{"formula": "reaction Ru(tmm)(CO)3* → Ru(CO)3* + tmm* on Ru(0001) precovered with 10.1 H per nm²", "case": "1.59 nm² cell, tmm: trimethylenemethane", "xc": "harmonic transition-state theory on r²SCAN+rVV10//rev-vdW-DF2", "remark": "the same calculation in rev-vdW-DF2 missed its lab check on clean surfaces' barriers; the search may have missed a lower arrangement of the layer; DFT didn't follow the whole path; may be too fast, as any rise to the separated fragments isn't counted", "log10 of the reactive sticking coefficient at 300 °C, neglecting site blocking by the layer": 0.0}
{"formula": "MoOCl4(ads) → MoOCl3(ads) + Cl(ads) on Mo(110) at an O precoverage of 10.7 nm⁻²", "case": "periodic surface cell of 1.12 square nanometres", "xc": "harmonic transition-state theory on optB88-vdW//rev-vdW-DF2", "remark": "the same calculation in rev-vdW-DF2 missed its lab check on clean surfaces' barriers; the layer has a lower arrangement that the search missed; the barrier may be far too high, as the path may not begin at the reactant's lowest pose; the layer rearranges into a higher form than its reference, and a lower one may exist; a lower path, on which other bonds change too, may exist; may be too fast, as any rise to the separated fragments isn't counted", "log10 of the reactive sticking coefficient at 300 °C, neglecting site blocking by the layer": 0.0}
{"formula": "the reaction Al(C2H5)3* → Al(C2H5)2* + C2H5* on Al-terminated θ-CuAl2(001) precovered with 21.9 Cu per nm²", "case": "1.46 nm² cell", "xc": "harmonic transition-state theory on r²SCAN+rVV10//rev-vdW-DF2", "remark": "the same calculation in rev-vdW-DF2 missed its lab check on clean surfaces' barriers; the layer has a lower arrangement that the search missed; the surface itself rearranges; counts from the reactant's rearranged layer; the layer is metastable; may be too fast, as any rise to the separated fragments isn't counted", "log₁₀ of the surface reaction probability per collision from the gas phase at 300 °C": 0.0}
{"formula": "HCOOH(ad) → HCOO(ad) + H(ad) on Cp/Rh(111) (Cp precoverage 1.9 × 10¹⁴ cm⁻²)", "case": "periodic surface cell of 1.57 square nanometres", "xc": "harmonic transition-state theory on optB88-vdW//rev-vdW-DF2", "remark": "the same calculation in rev-vdW-DF2 missed its lab check on clean surfaces' barriers; any barrier to entering the layer is left out", "log10 of the reactive sticking coefficient at 300 °C, neglecting site blocking by the layer": 0.0}
{"formula": "surface reaction NH3* → NH2* + H* on the (111) face of iridium at an initial methylcyclopentadienyl (MeCp) coverage of 1.2 nm⁻²", "case": "periodic surface cell of 1.61 square nanometres", "xc": "harmonic transition-state theory on RPBE//rev-vdW-DF2", "remark": "any barrier to entering the layer is left out", "log10 of the reactive sticking coefficient at 300 °C, neglecting site blocking by the layer": -9.0}